Relaxed structures from a DFT study of O2 adsorbed on Rh(111) precovered with 1.9 (MeCp) per nm²

They can include metastable forms and reference structures, such as a clean host or a free molecule. Learned potentials proposed many of the starting structures, and made any amorphous part.

A slab (C18H21O2Rh100), relaxed in rev-vdW-DF2 with the first 50 atoms held:
141
Lattice="13.4753 0 0 -6.7377 11.67 0 0 0 25" pbc="T T F"
Rh 0 1.556 6
Rh 2.695 1.556 6
Rh 5.39 1.556 6
Rh 8.085 1.556 6
Rh 10.78 1.556 6
Rh -1.347 3.89 6
Rh 1.348 3.89 6
Rh 4.043 3.89 6
Rh 6.738 3.89 6
Rh 9.433 3.89 6
Rh -2.695 6.224 6
Rh 0 6.224 6
Rh 2.695 6.224 6
Rh 5.39 6.224 6
Rh 8.085 6.224 6
Rh -4.043 8.558 6
Rh -1.347 8.558 6
Rh 1.348 8.558 6
Rh 4.043 8.558 6
Rh 6.738 8.558 6
Rh -5.39 10.892 6
Rh -2.695 10.892 6
Rh 0 10.892 6
Rh 2.695 10.892 6
Rh 5.39 10.892 6
Rh 1.348 0.778 8.2
Rh 4.043 0.778 8.2
Rh 6.738 0.778 8.2
Rh 9.433 0.778 8.2
Rh 12.128 0.778 8.2
Rh 0 3.112 8.2
Rh 2.695 3.112 8.2
Rh 5.39 3.112 8.2
Rh 8.085 3.112 8.2
Rh 10.78 3.112 8.2
Rh -1.347 5.446 8.2
Rh 1.348 5.446 8.2
Rh 4.043 5.446 8.2
Rh 6.738 5.446 8.2
Rh 9.433 5.446 8.2
Rh -2.695 7.78 8.2
Rh 0 7.78 8.2
Rh 2.695 7.78 8.2
Rh 5.39 7.78 8.2
Rh 8.085 7.78 8.2
Rh -4.043 10.114 8.2
Rh -1.347 10.114 8.2
Rh 1.348 10.114 8.2
Rh 4.043 10.114 8.2
Rh 6.738 10.114 8.2
Rh 4.047 11.661 10.329
Rh 1.349 2.327 10.36
Rh 4.037 2.328 10.363
Rh 6.739 2.338 10.363
Rh 9.449 2.338 10.392
Rh 12.118 2.324 10.38
Rh -0.006 4.681 10.382
Rh 2.694 4.673 10.362
Rh 5.398 4.66 10.362
Rh 8.087 4.668 10.373
Rh 10.768 4.662 10.368
Rh -1.343 6.991 10.374
Rh 1.346 6.999 10.377
Rh 4.041 6.995 10.363
Rh 6.755 6.996 10.376
Rh 9.423 7.004 10.384
Rh -5.391 9.347 10.369
Rh -2.691 9.338 10.377
Rh 0.012 9.327 10.362
Rh 2.685 9.329 10.376
Rh 5.387 9.329 10.358
Rh 6.74 11.648 10.409
Rh -4.043 11.664 10.377
Rh -1.351 11.658 10.375
Rh 1.364 11.668 10.377
Rh 8.063 1.54 12.505
Rh -0.002 1.581 12.502
Rh 5.405 1.57 12.505
Rh -1.344 3.9 12.518
Rh 1.357 3.87 12.504
Rh 4.043 3.891 12.516
Rh -2.679 6.235 12.505
Rh 5.371 6.233 12.509
Rh 4.065 8.54 12.493
Rh -4.051 8.552 12.507
Rh -1.353 8.563 12.499
Rh 6.727 8.569 12.518
Rh 0.017 10.899 12.51
Rh 2.698 1.572 12.622
Rh 10.788 1.598 12.594
Rh 6.714 3.884 12.612
Rh 2.707 6.21 12.61
Rh 2.704 10.919 12.581
Rh 5.354 10.893 12.581
Rh 9.427 3.899 12.681
Rh 0.001 6.208 12.744
Rh 8.07 6.246 12.706
Rh 1.355 8.57 12.676
Rh -5.411 10.902 12.732
Rh -2.671 10.889 12.682
O 3.998 11.149 14.217
O 10.731 0.911 14.448
C 2.751 0.955 14.646
C 2.205 6.547 14.641
C 3.934 0.065 14.681
C 8.557 3.582 14.677
C 7.182 4.147 14.663
C 9.517 4.65 14.721
C 7.372 5.622 14.69
C 8.776 5.929 14.731
C 2.05 8.018 14.675
C 0.649 8.339 14.719
C -4.726 10.374 14.745
C -3.25 10.367 14.711
C 1.56 0.072 14.765
C 0.835 5.978 14.762
C -0.105 7.07 14.752
H -0.088 1.467 15.029
H 8.764 2.571 15.037
H 1.247 3.871 15.048
H 2.839 8.689 15.023
H 4.906 0.397 15.05
H 10.526 4.551 15.126
H 6.592 6.285 15.073
H 9.199 6.845 15.147
H 0.243 9.275 15.106
H -2.662 9.533 15.099
H 2.772 1.89 15.221
H 3.021 6.08 15.207
H -1.112 7.002 15.171
H -5.306 9.547 15.16
H 6.07 2.445 15.405
H 5.137 3.961 15.369
H -0.436 4.336 15.397
C 0.323 0.54 15.472
C 0.609 4.671 15.468
H 6.262 11.458 15.455
C 6.133 3.532 15.564
H 0.573 0.77 16.525
H 0.874 4.779 16.538
H 6.389 3.711 16.626

A slab (C18H21O2Rh100), relaxed in rev-vdW-DF2 with the first 50 atoms held:
141
Lattice="13.4753 0 0 -6.7377 11.67 0 0 0 25" pbc="T T F"
Rh 0 1.556 6
Rh 2.695 1.556 6
Rh 5.39 1.556 6
Rh 8.085 1.556 6
Rh 10.78 1.556 6
Rh -1.347 3.89 6
Rh 1.348 3.89 6
Rh 4.043 3.89 6
Rh 6.738 3.89 6
Rh 9.433 3.89 6
Rh -2.695 6.224 6
Rh 0 6.224 6
Rh 2.695 6.224 6
Rh 5.39 6.224 6
Rh 8.085 6.224 6
Rh -4.043 8.558 6
Rh -1.347 8.558 6
Rh 1.348 8.558 6
Rh 4.043 8.558 6
Rh 6.738 8.558 6
Rh -5.39 10.892 6
Rh -2.695 10.892 6
Rh 0 10.892 6
Rh 2.695 10.892 6
Rh 5.39 10.892 6
Rh 1.348 0.778 8.2
Rh 4.043 0.778 8.2
Rh 6.738 0.778 8.2
Rh 9.433 0.778 8.2
Rh 12.128 0.778 8.2
Rh 0 3.112 8.2
Rh 2.695 3.112 8.2
Rh 5.39 3.112 8.2
Rh 8.085 3.112 8.2
Rh 10.78 3.112 8.2
Rh -1.347 5.446 8.2
Rh 1.348 5.446 8.2
Rh 4.043 5.446 8.2
Rh 6.738 5.446 8.2
Rh 9.433 5.446 8.2
Rh -2.695 7.78 8.2
Rh 0 7.78 8.2
Rh 2.695 7.78 8.2
Rh 5.39 7.78 8.2
Rh 8.085 7.78 8.2
Rh -4.043 10.114 8.2
Rh -1.347 10.114 8.2
Rh 1.348 10.114 8.2
Rh 4.043 10.114 8.2
Rh 6.738 10.114 8.2
Rh 4.041 11.663 10.329
Rh 2.702 0.014 10.386
Rh 13.463 0.001 10.391
Rh 1.342 2.329 10.367
Rh 4.031 2.324 10.372
Rh 6.74 2.344 10.374
Rh 9.445 2.331 10.393
Rh 12.116 2.324 10.386
Rh 5.397 4.648 10.375
Rh 0.006 4.664 10.369
Rh 2.681 4.657 10.376
Rh 8.084 4.665 10.374
Rh 10.781 4.662 10.37
Rh -1.355 7.014 10.379
Rh 1.342 7.008 10.36
Rh 4.045 6.993 10.35
Rh 6.75 6.991 10.366
Rh 9.424 6.994 10.365
Rh -5.385 9.341 10.352
Rh -2.681 9.329 10.373
Rh 0 9.338 10.377
Rh 2.686 9.333 10.368
Rh 5.39 9.339 10.364
Rh -1.331 11.664 10.368
Rh 1.352 11.661 10.405
Rh 5.377 1.559 12.509
Rh 8.063 1.56 12.502
Rh -1.364 3.922 12.51
Rh 4.054 3.895 12.506
Rh -2.691 6.246 12.506
Rh 0.005 6.215 12.499
Rh 2.701 6.239 12.515
Rh 5.362 6.236 12.502
Rh 4.049 8.516 12.507
Rh -4.05 8.564 12.513
Rh 6.738 8.575 12.514
Rh -5.401 10.857 12.507
Rh -2.706 10.897 12.507
Rh 2.741 10.914 12.547
Rh 0.017 1.554 12.567
Rh 10.784 1.603 12.606
Rh 9.428 3.912 12.605
Rh 1.36 8.551 12.602
Rh 5.366 10.892 12.601
Rh 2.696 1.543 12.745
Rh 1.351 3.91 12.684
Rh 6.726 3.886 12.739
Rh 8.079 6.258 12.685
Rh -1.348 8.543 12.742
Rh 0.01 10.905 12.693
O 4.025 11.144 14.218
O 10.709 0.907 14.46
C 0.455 1.808 14.625
C 8.936 4.231 14.644
C 0.879 8.878 14.641
C 0.57 3.277 14.666
C 1.961 3.642 14.728
C 6.619 4.736 14.744
C 8.765 5.7 14.687
C 7.362 6.012 14.718
C 0.687 10.344 14.691
C -0.722 10.626 14.73
C 1.834 1.275 14.763
C 2.746 2.39 14.762
C 7.571 3.654 14.759
C -0.473 8.275 14.76
C -1.443 9.339 14.758
H -0.252 3.909 15.009
H 9.544 6.373 15.049
H -5.255 10.821 15.049
H -0.385 1.309 15.124
H 8.031 1.567 15.091
H 2.341 4.578 15.143
H 0.03 6.193 15.051
H 6.94 6.941 15.104
H 1.465 11.011 15.062
H -1.157 11.544 15.126
H 3.748 2.348 15.194
H 9.757 3.758 15.198
H 5.614 4.664 15.165
H 1.714 8.428 15.193
H -2.446 9.24 15.18
H 6.319 2.006 15.388
H -1.681 6.579 15.376
H -3.594 11.355 15.425
C 7.359 2.353 15.477
C -0.653 6.959 15.461
C -4.652 11.646 15.473
H 1.796 0.08 16.536
H 7.597 2.484 16.55
H -0.408 7.08 16.533

A slab (C18H21O2Rh100), relaxed in rev-vdW-DF2 with the first 50 atoms held:
141
Lattice="13.4753 0 0 -6.7377 11.67 0 0 0 25" pbc="T T F"
Rh 0 1.556 6
Rh 2.695 1.556 6
Rh 5.39 1.556 6
Rh 8.085 1.556 6
Rh 10.78 1.556 6
Rh -1.347 3.89 6
Rh 1.348 3.89 6
Rh 4.043 3.89 6
Rh 6.738 3.89 6
Rh 9.433 3.89 6
Rh -2.695 6.224 6
Rh 0 6.224 6
Rh 2.695 6.224 6
Rh 5.39 6.224 6
Rh 8.085 6.224 6
Rh -4.043 8.558 6
Rh -1.347 8.558 6
Rh 1.348 8.558 6
Rh 4.043 8.558 6
Rh 6.738 8.558 6
Rh -5.39 10.892 6
Rh -2.695 10.892 6
Rh 0 10.892 6
Rh 2.695 10.892 6
Rh 5.39 10.892 6
Rh 1.348 0.778 8.2
Rh 4.043 0.778 8.2
Rh 6.738 0.778 8.2
Rh 9.433 0.778 8.2
Rh 12.128 0.778 8.2
Rh 0 3.112 8.2
Rh 2.695 3.112 8.2
Rh 5.39 3.112 8.2
Rh 8.085 3.112 8.2
Rh 10.78 3.112 8.2
Rh -1.347 5.446 8.2
Rh 1.348 5.446 8.2
Rh 4.043 5.446 8.2
Rh 6.738 5.446 8.2
Rh 9.433 5.446 8.2
Rh -2.695 7.78 8.2
Rh 0 7.78 8.2
Rh 2.695 7.78 8.2
Rh 5.39 7.78 8.2
Rh 8.085 7.78 8.2
Rh -4.043 10.114 8.2
Rh -1.347 10.114 8.2
Rh 1.348 10.114 8.2
Rh 4.043 10.114 8.2
Rh 6.738 10.114 8.2
Rh 9.435 2.341 10.347
Rh 2.695 0.005 10.368
Rh 5.392 0.02 10.376
Rh 8.085 0.019 10.383
Rh 10.787 0.017 10.387
Rh 1.351 2.325 10.366
Rh 4.048 2.334 10.378
Rh 6.745 2.324 10.402
Rh 12.11 2.329 10.394
Rh -2.689 4.677 10.358
Rh 0.007 4.667 10.373
Rh 2.709 4.662 10.365
Rh 5.38 4.667 10.373
Rh 8.074 4.667 10.352
Rh -4.032 7.002 10.357
Rh -1.343 7.002 10.367
Rh 1.334 6.989 10.368
Rh 4.04 7.016 10.368
Rh 6.735 7.018 10.374
Rh -2.683 9.337 10.374
Rh -0.012 9.335 10.375
Rh 2.696 9.33 10.361
Rh 5.39 9.339 10.372
Rh 8.076 9.325 10.387
Rh 6.734 11.664 10.363
Rh 0.007 1.553 12.526
Rh -1.348 3.86 12.512
Rh 1.337 3.89 12.504
Rh 6.764 3.909 12.506
Rh 9.426 3.934 12.495
Rh 2.692 6.217 12.504
Rh 5.397 6.215 12.504
Rh 8.093 6.224 12.513
Rh -4.055 8.56 12.506
Rh 1.353 8.553 12.498
Rh 2.666 10.85 12.489
Rh -5.372 10.909 12.509
Rh -2.691 10.876 12.505
Rh -0.002 10.888 12.52
Rh 2.686 1.544 12.634
Rh 8.124 1.534 12.622
Rh -2.708 6.214 12.601
Rh 5.409 10.894 12.587
Rh 5.396 1.546 12.723
Rh 10.767 1.549 12.655
Rh 4.036 3.911 12.678
Rh 0.004 6.199 12.686
Rh 4.025 8.546 12.678
Rh -1.351 8.561 12.711
Rh 6.75 8.563 12.748
O 8.728 1.518 14.503
O 10.131 1.55 14.516
C 5.364 10.347 14.633
C 3.227 1.878 14.656
C 5.532 2.438 14.73
C 3.362 3.351 14.684
C 4.759 3.694 14.706
C -0.89 5.859 14.672
C -2.256 6.446 14.657
C 0.091 6.91 14.721
C -2.038 7.917 14.692
C 4.556 8.115 14.719
C -0.629 8.201 14.73
C 4.156 9.498 14.664
C 4.608 1.334 14.763
C 6.032 8.077 14.759
C 6.525 9.43 14.769
H 2.562 4 15.046
H -0.719 4.843 15.038
H 3.192 9.877 15.01
H 6.552 2.383 15.12
H 5.164 4.63 15.094
H 1.095 6.801 15.136
H 3.943 7.308 15.125
H -2.8 8.587 15.094
H -5.281 10.788 15.05
H -2.465 10.886 15.075
H 2.424 1.407 15.237
H 6.581 7.234 15.186
H -0.189 9.106 15.152
H 5.36 11.306 15.166
H 10.057 4.754 15.363
H 9.171 6.297 15.353
H -0.795 11.433 15.407
C 4.882 0.044 15.481
C -3.321 5.836 15.542
H -4.932 9.085 15.457
C 7.77 9.865 15.488
H 7.528 10.08 16.546
H 4.623 0.156 16.552
H -3.065 5.988 16.608

A slab (C18H21O2Rh100), relaxed in rev-vdW-DF2 with the first 50 atoms held:
141
Lattice="13.4753 0 0 -6.7377 11.67 0 0 0 25" pbc="T T F"
Rh 0 1.556 6
Rh 2.695 1.556 6
Rh 5.39 1.556 6
Rh 8.085 1.556 6
Rh 10.78 1.556 6
Rh -1.347 3.89 6
Rh 1.348 3.89 6
Rh 4.043 3.89 6
Rh 6.738 3.89 6
Rh 9.433 3.89 6
Rh -2.695 6.224 6
Rh 0 6.224 6
Rh 2.695 6.224 6
Rh 5.39 6.224 6
Rh 8.085 6.224 6
Rh -4.043 8.558 6
Rh -1.347 8.558 6
Rh 1.348 8.558 6
Rh 4.043 8.558 6
Rh 6.738 8.558 6
Rh -5.39 10.892 6
Rh -2.695 10.892 6
Rh 0 10.892 6
Rh 2.695 10.892 6
Rh 5.39 10.892 6
Rh 1.348 0.778 8.2
Rh 4.043 0.778 8.2
Rh 6.738 0.778 8.2
Rh 9.433 0.778 8.2
Rh 12.128 0.778 8.2
Rh 0 3.112 8.2
Rh 2.695 3.112 8.2
Rh 5.39 3.112 8.2
Rh 8.085 3.112 8.2
Rh 10.78 3.112 8.2
Rh -1.347 5.446 8.2
Rh 1.348 5.446 8.2
Rh 4.043 5.446 8.2
Rh 6.738 5.446 8.2
Rh 9.433 5.446 8.2
Rh -2.695 7.78 8.2
Rh 0 7.78 8.2
Rh 2.695 7.78 8.2
Rh 5.39 7.78 8.2
Rh 8.085 7.78 8.2
Rh -4.043 10.114 8.2
Rh -1.347 10.114 8.2
Rh 1.348 10.114 8.2
Rh 4.043 10.114 8.2
Rh 6.738 10.114 8.2
Rh 4.048 11.66 10.332
Rh 1.359 2.332 10.371
Rh 4.03 2.328 10.37
Rh 6.738 2.333 10.363
Rh 9.448 2.337 10.395
Rh 12.117 2.326 10.379
Rh -0.004 4.678 10.375
Rh 2.697 4.683 10.37
Rh 5.395 4.661 10.357
Rh 8.088 4.666 10.372
Rh 10.767 4.664 10.368
Rh -1.344 6.99 10.375
Rh 1.349 7 10.372
Rh 4.04 6.991 10.374
Rh 6.756 6.993 10.379
Rh 9.417 6.999 10.384
Rh -5.388 9.342 10.362
Rh -2.69 9.341 10.381
Rh 0.011 9.328 10.36
Rh 2.691 9.327 10.374
Rh 5.387 9.329 10.362
Rh -4.043 11.667 10.376
Rh -1.353 11.661 10.374
Rh 1.365 11.665 10.379
Rh 6.734 11.659 10.393
Rh 8.062 1.531 12.504
Rh -0.004 1.583 12.5
Rh 5.402 1.566 12.505
Rh -1.345 3.902 12.515
Rh 1.352 3.883 12.5
Rh 4.047 3.893 12.51
Rh -2.681 6.232 12.505
Rh 5.382 6.228 12.51
Rh -4.049 8.546 12.508
Rh 4.072 8.54 12.498
Rh -1.359 8.567 12.507
Rh 6.745 8.564 12.525
Rh 0.02 10.884 12.514
Rh 10.795 1.595 12.594
Rh 6.717 3.875 12.585
Rh 1.346 8.575 12.607
Rh -5.404 10.885 12.608
Rh 2.713 10.913 12.585
Rh 5.375 10.886 12.597
Rh 2.679 1.573 12.727
Rh 9.431 3.899 12.687
Rh -0.011 6.226 12.705
Rh 2.712 6.226 12.7
Rh -2.68 10.884 12.691
Rh 8.075 6.237 12.752
O 4.05 11.146 14.213
O 10.804 0.91 14.45
C 7.188 4.066 14.625
C -4.873 11.172 14.644
C 4.185 0.011 14.717
C 3.43 1.28 14.739
C 8.563 3.524 14.677
C 9.489 4.619 14.742
C 7.326 5.532 14.717
C 0.616 5.787 14.73
C 2.096 5.793 14.729
C 0.173 7.154 14.686
C 2.529 7.164 14.685
C 1.347 8.065 14.666
C -3.507 10.605 14.691
C 2.022 0.976 14.753
C 8.719 5.887 14.806
H 8.795 2.51 15.014
H -0.035 1.627 15.052
H 0.035 4.963 15.148
H 2.685 4.974 15.147
H 6.523 6.17 15.095
H -0.791 7.493 15.074
H 3.494 7.511 15.063
H -3.301 9.605 15.069
H -1.539 11.6 15.111
H 3.853 2.197 15.157
H 6.378 3.557 15.16
H 10.498 4.542 15.154
H -5.684 10.687 15.202
H -3.235 7.354 15.257
H 1.201 2.878 15.377
H 0.456 9.909 15.376
H 2.234 9.893 15.439
C 0.981 1.804 15.451
H 8.564 7.929 15.488
C 9.232 7.061 15.592
C 1.336 9.275 15.575
H 0.956 1.526 16.523
H 1.293 8.95 16.632
H 9.292 6.795 16.663

A slab (C18H21Rh100), relaxed in rev-vdW-DF2 with the first 50 atoms held:
139
Lattice="13.4753 0 0 -6.7377 11.67 0 0 0 25" pbc="T T F"
Rh 0 1.556 6
Rh 2.695 1.556 6
Rh 5.39 1.556 6
Rh 8.085 1.556 6
Rh 10.78 1.556 6
Rh -1.347 3.89 6
Rh 1.348 3.89 6
Rh 4.043 3.89 6
Rh 6.738 3.89 6
Rh 9.433 3.89 6
Rh -2.695 6.224 6
Rh 0 6.224 6
Rh 2.695 6.224 6
Rh 5.39 6.224 6
Rh 8.085 6.224 6
Rh -4.043 8.558 6
Rh -1.347 8.558 6
Rh 1.348 8.558 6
Rh 4.043 8.558 6
Rh 6.738 8.558 6
Rh -5.39 10.892 6
Rh -2.695 10.892 6
Rh 0 10.892 6
Rh 2.695 10.892 6
Rh 5.39 10.892 6
Rh 1.348 0.778 8.2
Rh 4.043 0.778 8.2
Rh 6.738 0.778 8.2
Rh 9.433 0.778 8.2
Rh 12.128 0.778 8.2
Rh 0 3.112 8.2
Rh 2.695 3.112 8.2
Rh 5.39 3.112 8.2
Rh 8.085 3.112 8.2
Rh 10.78 3.112 8.2
Rh -1.347 5.446 8.2
Rh 1.348 5.446 8.2
Rh 4.043 5.446 8.2
Rh 6.738 5.446 8.2
Rh 9.433 5.446 8.2
Rh -2.695 7.78 8.2
Rh 0 7.78 8.2
Rh 2.695 7.78 8.2
Rh 5.39 7.78 8.2
Rh 8.085 7.78 8.2
Rh -4.043 10.114 8.2
Rh -1.347 10.114 8.2
Rh 1.348 10.114 8.2
Rh 4.043 10.114 8.2
Rh 6.738 10.114 8.2
Rh 8.082 0.007 10.353
Rh 10.783 0 10.353
Rh -1.34 2.337 10.352
Rh 1.359 2.334 10.365
Rh 4.037 2.331 10.367
Rh 6.73 2.342 10.37
Rh 9.432 2.351 10.371
Rh -0.003 4.687 10.384
Rh 2.694 4.676 10.366
Rh 5.397 4.663 10.367
Rh 8.085 4.67 10.372
Rh 10.767 4.665 10.368
Rh -1.344 6.992 10.374
Rh 1.346 7.002 10.377
Rh 4.041 6.994 10.371
Rh 6.752 6.998 10.376
Rh 9.423 7.005 10.383
Rh -5.388 9.347 10.369
Rh -2.691 9.339 10.379
Rh 0.009 9.328 10.364
Rh 2.682 9.327 10.372
Rh 5.387 9.328 10.354
Rh -6.717 11.659 10.373
Rh -4.039 11.667 10.377
Rh -1.357 11.66 10.376
Rh 8.091 1.526 12.513
Rh 10.788 1.549 12.519
Rh -0.026 1.566 12.501
Rh 5.408 1.566 12.511
Rh -1.354 3.873 12.514
Rh 1.35 3.866 12.507
Rh 4.042 3.891 12.52
Rh -2.68 6.227 12.504
Rh 5.371 6.238 12.514
Rh -4.049 8.55 12.507
Rh -1.353 8.562 12.5
Rh 4.064 8.582 12.512
Rh 6.721 8.571 12.519
Rh 0.019 10.904 12.512
Rh 2.702 10.911 12.523
Rh 5.377 10.888 12.518
Rh 2.692 1.569 12.624
Rh 6.721 3.881 12.612
Rh 2.707 6.215 12.612
Rh 9.437 3.873 12.695
Rh -0.002 6.204 12.738
Rh 8.075 6.241 12.699
Rh 1.36 8.579 12.684
Rh -5.412 10.9 12.731
Rh -2.675 10.889 12.685
C 2.195 6.537 14.642
C 3.906 0.067 14.686
C 2.717 0.948 14.65
C 8.554 3.586 14.685
C 7.18 4.154 14.662
C 9.519 4.651 14.725
C 7.374 5.628 14.683
C 8.78 5.931 14.724
C -0.114 7.065 14.745
C 2.042 8.008 14.682
C 0.642 8.333 14.719
C -4.741 10.36 14.739
C -3.265 10.365 14.711
C 1.532 0.054 14.759
C 0.824 5.97 14.756
H -0.107 1.453 15.039
H 1.233 3.864 15.05
H 2.834 8.669 15.04
H 4.875 0.407 15.057
H 8.744 2.579 15.066
H 10.525 4.555 15.136
H 6.597 6.294 15.067
H 9.205 6.848 15.138
H 0.235 9.268 15.109
H -5.315 9.526 15.15
H -2.672 9.535 15.102
H 2.73 1.882 15.228
H 3.009 6.067 15.209
H -1.122 6.997 15.162
H 6.061 2.458 15.407
H 5.133 3.976 15.363
H -0.451 4.334 15.39
H 6.219 11.428 15.392
C 0.283 0.507 15.46
C 0.595 4.666 15.466
C 6.127 3.546 15.563
H 0.509 0.689 16.529
H 0.855 4.777 16.536
H 6.379 3.728 16.625
